Calculated properties

TiF4/SiH3CH3 thermal ALD process for TiSi2 on Si-terminated C49 TiSi2(021) (a < c < b setting), doses: 10 Pa for 2 s then 100 Pa for 10 s, with 5 s purges | a mean-field microkinetic model on r2SCAN+rVV10//rev-vdW-DF2 (worse than guessing on published processes) (remark: this model missed its lab check; some by-products' volatility is assumed; saturation is unsure, as dense layers rebuild the surface; no growth of TiSi2, with solid C favoured; that may be false, as this functional puts deposition too far uphill) | net Si growth per cycle (300 °C): 0.0085 atoms/nm² | net Ti growth per cycle (300 °C): 0.00 atoms/nm²